Simulation summary

Cr8 O48 Sc1 Te8 Y7 in P-1 | r²SCAN+U | theoretical electronic band gap: 3.1 eV
C4 N4 Pt1 Rb2 in Imma | r²SCAN | theoretical electronic band gap: 2.6 eV